Simulation summary

We ran PBEsol on GaAlBaO4 (space group P1, No. 1) (remark: doubtful: the cell and its end members may not have kept one structure) and found that its excess enthalpy over a mechanical mixture of C2 BaAl2O4 and C2 BaGa2O4 is 5.425 meV/atom.